Computed values

HSE06 on r2SCAN geometries predicts that bulk SnO₂ (P42/mnm) in which Ta substitutes for 4.17 mol% of the Sn (dopant density 1.1×10²¹ cm⁻³) (neutral dopants in a periodic supercell, undoped r2SCAN lattice parameters, without SOC) (remark: not checked against measurements) has a Fermi level above the conduction band edge (undoped host with as many electrons in jellium) of 1.356 eV.